Computed values

| Compound | System | Theory | Remark | Result |
|---|---|---|---|---|
| methylated amorphous SiO2 with 2.8 Si-CH3/nm² and 1.4 OH/nm² (model of SiOCH) | reaction O-H* + SiH2I2 → O-SiH2I* + HI at a full inhibitor layer of (dimethylamino)trimethylsilane (bound by SiMe3(NMe2) + H* → SiC3H9* + C2H7N; 0.7 per nm²), 1.45 nm² surface unit cell, gas-phase pressure of 10 Pa | transition-state theory on ωB97M-V//r2SCAN+rVV10 | not checked against measurements; one patch of a glass that a learned potential made; the slab may have a lower form; with estimated vibrations | log₁₀ of the net reaction rate per surface site (s⁻¹) at 250 °C, side reactions ignored -9.4; log₁₀ of the net reaction rate per surface site (s⁻¹) at 400 °C, side reactions ignored -7.5; log₁₀ of the net reaction rate per surface site (s⁻¹) at 550 °C, side reactions ignored -6.3 |
| amorphous Si3N4 film surface with NH2 and NH site densities of 4.3 and 4.3 nm⁻², respectively | reaction N-H* + MoO2Cl2 → N-MoO2Cl* + HCl at a full inhibitor layer of benzotriazole (bound by benzotriazole + NH2* → C6H4N3* + NH3; 3.4 per nm²), less one molecule per cell,, 1.16 nm² surface unit cell, gas-phase pressure of 10 Pa | transition-state theory on r2SCAN+rVV10 | not checked against measurements; its edge-sharing tetrahedra may be unusually reactive; one patch of a glass that a learned potential made; the slab has a lower form; with estimated vibrations | log₁₀ of the net reaction rate per surface site (s⁻¹) at 250 °C, side reactions ignored -5.2; log₁₀ of the net reaction rate per surface site (s⁻¹) at 400 °C, side reactions ignored -4.1; log₁₀ of the net reaction rate per surface site (s⁻¹) at 550 °C, side reactions ignored -3.3 |
| bare amorphous HfO2 surface | reaction MoO2Cl2 → MoO2Cl* + Cl* at a full inhibitor layer of butanethiol (bound by BuSH → C4H9S* + H*; 0.8 per nm²), 1.19 nm² surface unit cell, gas-phase pressure of 10 Pa | transition-state theory on rev-vdW-DF2//r2SCAN+rVV10 | not checked against measurements; an unconfirmed saddle; one patch of a glass that a learned potential made; the product can fall back, so it assumes a further step that takes 1 s; with estimated vibrations | log₁₀ of the net reaction rate per surface site (s⁻¹) at 250 °C, side reactions ignored 0.7; log₁₀ of the net reaction rate per surface site (s⁻¹) at 400 °C, side reactions ignored 0.8; log₁₀ of the net reaction rate per surface site (s⁻¹) at 550 °C, side reactions ignored -1.2 |
| clean TiN(100) surface | reaction [C6H6N]* + WCl5 → Cl* + [C6H6N]WCl4 at a full inhibitor layer of aniline (bound by aniline → C6H6N* + ½ H2; 4.5 per nm²), 1.78 nm² surface unit cell, gas-phase pressure of 10 Pa | transition-state theory on r2SCAN+rVV10 | not checked against measurements; an inhibitor lifts off the surface, over an unknown barrier; from a constrained structure, not a true saddle; in the adsorbed product the ligand only bridges to the surface; its electronic state is in doubt; the adsorbed precursor is ionized, so this holds only at about one per cell; the separated products may be too high; with estimated vibrations | log₁₀ of the net reaction rate per surface site (s⁻¹) at 250 °C, side reactions ignored 4.1; log₁₀ of the net reaction rate per surface site (s⁻¹) at 400 °C, side reactions ignored 4.0; log₁₀ of the net reaction rate per surface site (s⁻¹) at 550 °C, side reactions ignored 4.0 |
| bare cobalt(0001) | reaction Mo(MeCp)(CO)2(NO) → C8H6MoNO3* + H* (by C-H scission; Mo(MeCp)(CO)2(NO) = dicarbonyl(methylcyclopentadienyl)(nitrosyl)molybdenum), 0.84 nm² surface unit cell, gas-phase pressure of 10 Pa | transition-state theory on optB88-vdW//r2SCAN+rVV10 | r2SCAN+rVV10 missed its lab check on sticking probabilities; assumes that the H is carried off; other bonds change too; with estimated vibrations | log₁₀ of the net reaction rate per surface site (s⁻¹) at 150 °C, side reactions ignored -0.7; log₁₀ of the net reaction rate per surface site (s⁻¹) at 250 °C, side reactions ignored 2.0; log₁₀ of the net reaction rate per surface site (s⁻¹) at 350 °C, side reactions ignored 3.6; log₁₀ of the net reaction rate per surface site (s⁻¹) at 450 °C, side reactions ignored 4.0 |
| bare tungsten(110) | reaction Mo(PhEt)2 → C16H19Mo* + H* (by C-H scission; Mo(PhEt)2 = bis(ethylbenzene)molybdenum) at a full inhibitor layer of acetylacetone (enol) (bound by Hacac → C5H7O2* + ½ H2; 2.7 per nm²), less one molecule per cell,, 1.48 nm² surface unit cell, gas-phase pressure of 10 Pa | transition-state theory on optB88-vdW//r2SCAN+rVV10 | not checked against measurements; assumes that the H is carried off; with estimated vibrations | log₁₀ of the net reaction rate per surface site (s⁻¹) at 150 °C, side reactions ignored 4.2; log₁₀ of the net reaction rate per surface site (s⁻¹) at 250 °C, side reactions ignored 4.1; log₁₀ of the net reaction rate per surface site (s⁻¹) at 350 °C, side reactions ignored 4.1 |
| bare copper(111) | reaction Hf(NMe2)4 → C8H23HfN4* + H* (by C-H scission; Hf(NMe2)4 = tetrakis(dimethylamido)hafnium) at a full inhibitor layer of butylphosphonic acid (bound by BuPO3H2 → PC4H10O3* + ½ H2; 5.4 per nm²), less one molecule per cell,, 1.48 nm² surface unit cell, gas-phase pressure of 10 Pa | transition-state theory on rev-vdW-DF2//r2SCAN+rVV10 | not checked against measurements; a surface atom is drawn up, over an unknown barrier; from a constrained structure, not a true saddle; the final products' energy is unknown; the inhibitors move aside, over an unknown barrier; the reference layer relaxed to a lower form; with estimated vibrations | log₁₀ of the net reaction rate per surface site (s⁻¹) at 150 °C, side reactions ignored -38.7; log₁₀ of the net reaction rate per surface site (s⁻¹) at 250 °C, side reactions ignored -32.3; log₁₀ of the net reaction rate per surface site (s⁻¹) at 350 °C, side reactions ignored -28.0 |
| bare Mo(110) | reaction Mo(PhEt)2 → C16H19Mo* + H* (by C-H scission; Mo(PhEt)2 = bis(ethylbenzene)molybdenum) at a full inhibitor layer of trimethoxy(propyl)silane (bound by Si(nPr)(OMe)3 → SiC5H13O2* + CH2O* + ½ H2; 2.0 per nm²), less one molecule per cell,, 1.54 nm² cell, gas at 10 Pa | transition-state theory on r2SCAN+rVV10 | not checked against measurements; from a constrained structure, not a true saddle; with estimated vibrations | log₁₀ of the net reaction rate per surface site (s⁻¹) at 150 °C, side reactions ignored 4.2; log₁₀ of the net reaction rate per surface site (s⁻¹) at 250 °C, side reactions ignored 4.1; log₁₀ of the net reaction rate per surface site (s⁻¹) at 350 °C, side reactions ignored 4.1 |
| bare ruthenium(0001) | reaction AlMe3 → AlMe2* + Me* (AlMe3 = trimethylaluminium) at a full inhibitor layer of butanethiol (bound by BuSH → C4H9S* + ½ H2; 5.7 per nm²), less one molecule per cell,, 1.57 nm² surface unit cell, gas-phase pressure of 10 Pa | transition-state theory on r2SCAN+rVV10 | not checked against measurements; from a constrained structure, not a true saddle; the product can fall back, so it assumes a further step that takes 1 s; the top may be a constrained point on the way into the layer; with estimated vibrations | log₁₀ of the net reaction rate per surface site (s⁻¹) at 150 °C, side reactions ignored -0.2; log₁₀ of the net reaction rate per surface site (s⁻¹) at 250 °C, side reactions ignored -2.9; log₁₀ of the net reaction rate per surface site (s⁻¹) at 350 °C, side reactions ignored -4.7 |
| amorphous Al2O3 surface bearing 7.2 OH groups per nm² | reaction O-H* + MoCl5 → O-MoCl4* + HCl at a full inhibitor layer of benzotriazole (bound by benzotriazole + OH* → C6H4N3* + H2O; 3.6 per nm²), less one molecule per cell,, 1.11 nm² surface unit cell, gas-phase pressure of 10 Pa | transition-state theory on r2SCAN+rVV10 | not checked against measurements; from a constrained structure, not a true saddle; one patch of a glass that a learned potential made; the slab has a lower form; the true top may be higher; with estimated vibrations | log₁₀ of the net reaction rate per surface site (s⁻¹) at 250 °C, side reactions ignored 1.1; log₁₀ of the net reaction rate per surface site (s⁻¹) at 400 °C, side reactions ignored 0.5; log₁₀ of the net reaction rate per surface site (s⁻¹) at 550 °C, side reactions ignored 0.0 |
| amorphous TiO2 with 4.1 OH per nm² | reaction O-H* + HfCp(NMe2)3 → O-Hf(C5H5)(NMe2)2* + HNMe2 (HfCp(NMe2)3 = (cyclopentadienyl)tris(dimethylamido)hafnium), 1.46 nm² cell, gas at 10 Pa | transition-state theory on rev-vdW-DF2//r2SCAN+rVV10 | this method missed its lab check on sticking probabilities; an upper limit; no saddle was found; one patch of a glass that a learned potential made; the adsorbed molecule has a nearly broken bond | log₁₀ of the net reaction rate per surface site (s⁻¹) at 150 °C, side reactions ignored 4.1; log₁₀ of the net reaction rate per surface site (s⁻¹) at 250 °C, side reactions ignored 4.1; log₁₀ of the net reaction rate per surface site (s⁻¹) at 350 °C, side reactions ignored 4.0; log₁₀ of the net reaction rate per surface site (s⁻¹) at 450 °C, side reactions ignored 4.0 |
| amorphous WO3 with 4.1 × 10¹⁴ OH/cm² (model of W native oxide) | reaction O-H* + RuCpEt(CO)2 → O-Ru(C5H5)(CO)2* + C2H6 (RuCpEt(CO)2 = dicarbonyl(cyclopentadienyl)(ethyl)ruthenium), 1.46 nm² surface unit cell, gas-phase pressure of 10 Pa | transition-state theory on optB88-vdW//r2SCAN+rVV10 | r2SCAN+rVV10 missed its lab check on sticking probabilities; a lower path may exist; one patch of a glass that a learned potential made | log₁₀ of the net reaction rate per surface site (s⁻¹) at 150 °C, side reactions ignored 1.6; log₁₀ of the net reaction rate per surface site (s⁻¹) at 250 °C, side reactions ignored 1.1; log₁₀ of the net reaction rate per surface site (s⁻¹) at 350 °C, side reactions ignored 0.8; log₁₀ of the net reaction rate per surface site (s⁻¹) at 450 °C, side reactions ignored 0.6 |